complex of hydrogen with silicon-site nitrogen close to where Si4O5N2 meets (001)-oriented Si, 2.1 angstroms inside the silicon from interface 1 / HISS (remark: one site in one model; one charge is only metastable; the passivant doesn't stay bonded at the defect; includes a wider rearrangement of the stack; its depth differs with its charge; the same calculation in HSE06 missed its lab check) / ε(+2/0) − E_VBM, Si: -0.12 eV / ε(0/-2) − E_VBM, Si: 2.39 eV